Calculated properties

* slab model of the monoclinic HfO2 (111) surface (P21/c, free-standing, 6 cation layers), Hf-site La doping at mid-thickness, 2 La and 1 vacant O site per 49 Å² of film, uncapped: r2SCAN+rVV10 (remark: not checked against measurements) energy of solution of lanthanum from hexagonal La2O3, forming monoclinic HfO2 0.947 eV per La, magnitude of the doping-induced change in the vacuum-level step 0.11 eV
* alpha-quartz SiO2, nearest-neighbor K_i–C_O pair, charge 0, spin 1/2, about C1 symmetry, nucleus: K with 8 O at 2.48 to 3.01 Å, part of the defect, 4.96 Å from the atom with the most spin: r2SCAN on HSE06 geometries (remark: the sign means little, as η is near 1) quadrupole coupling constant CQ of ³⁹K 4.43 MHz
* bare, unpassivated (100) TiN, surface N atom (bonded to 5 Ti, and to W of the adsorbate; level with the adsorbate-free surface's top heavy atom) beside the adsorbed product of the step WCl5 → WCl4* + Cl*, surface coverage 0.86 nm⁻²: RPBE ΔSCF on r2SCAN+rVV10 geometries (remark: its lab check passed, but had no case like this; may be in another magnetic state; the product may have lower forms) N 1s binding energy (referenced to the Fermi level, calibrated to one measured line) 398.01 eV, nitrogen 1s core-electron binding energy shift (ΔCEBE) from the same level in the substrate 0.79 eV
* chemisorbed B on the Si-terminated (112) facet of tetragonal WSi2, B at its most stable site, 1.2 atoms/nm²: rev-vdW-DF2 (remark: metastable, as a structure with a displaced host atom lies lower) lowest of the three vibrational frequencies of B (host atoms fixed) 403 cm^-1, frequency ν of the second stiffest of the three localized B modes with the host held fixed 510 cm^-1, B local vibrational mode (LVM) frequency, highest of three, host frozen 721 cm^-1
* atomic hydrogen adsorbed on the Si-terminated (10-12) surface of TaSi2 with 7.9 preadsorbed CH3 per nm², surface cell area 1.53 nm²: rev-vdW-DF2 (remark: the surface itself rearranges; the layer has a lower arrangement that the search missed) q_Bader(ads) -0.59 e, ΔΦ_ads -0.15 eV, highest harmonic vibrational frequency of the adsorbate 1459 cm^-1
* a shorted capacitor of tetragonal (P4mm) PbTiO3 (001) on SrO-ended SrRuO3(001) and under SrO-ended SrMoO3(001), 17 cation planes thick, ending in TiO2, cubic perovskite SrRuO3 and cubic perovskite SrMoO3 strained to fit the film, abrupt single-domain model, polarized away from the top interface: r2SCAN+rVV10 (remark: not checked against measurements; carriers spilled into the film in r2SCAN+rVV10, so barriers and fields reflect a pinned band edge, not the interface) zero-field polarization Pz of the local structure in the middle of the film 71.5 μC/cm², D (mid-film) 69.3 μC/cm²
* rutile GeO2, W_Ge, total spin moment of 1 μB in the +1 charge state and 2 μB in the 0 charge state: r2SCAN meta-GGA (remark: one charge would lose its carrier to a band; this method missed its lab check) (+1/0) thermodynamic transition level above the valence band edge 2.61 eV, (+1/0) thermodynamic transition level below the conduction band edge -0.11 eV
* 4H-SiC (space group P6_3mc), O_i, spin-polarized, total moment 1 μB at charge state +1 and 0 μB at charge state 0, not the lowest-energy structure but a metastable one at charge state 0: r2SCAN meta-GGA (remark: from an extrapolated curve; such values missed their lab check) Franck–Condon energy EFC in final charge state +1, from the ground-state geometry of initial charge state 0 0.96 eV, HR factor, q = +1, starting at the q = 0 geometry 21
* V (space group Im-3m), F–vacancy complex, F at a site neighboring 5 V: r2SCAN meta-GGA (remark: run without spin, though r2SCAN would give the crystal moments; rough, from a coarse k-mesh) V_rel -0.9 Å³
* HfSiO4 (space group I41/amd), Al on Si's site next to Ti on Hf's site, in its lowest form at each charge: DD-r2SCAN (remark: not checked against measurements) (0/−1) thermodynamic transition level above the valence band edge 1.51 eV, pressure coefficient of the (0/-1) transition level relative to the valence band maximum -3 meV/GPa, rate of change with pressure of EC − ET for the (0/-1) level 27 meV/GPa
* *SiClN(CH3)2 decomposition to *N(CH3)2 + *SiCl over the Ni/Si-terminated (010) facet of NiSi (lattice constants b < a < c): RPBE//rev-vdW-DF2 transition-state energy relative to the adsorbed reactant 0.24 eV
* gas-phase dissociative ionization e⁻ + Mo(NMe2)2 → Mo(NMe2) + NMe2⁺ (rearranged) + 2 e⁻: B2GP-PLYP-D3(BJ)//ωB97X-D3(BJ) (remark: not checked against measurements) thermochemical threshold at 0 K 9.05 eV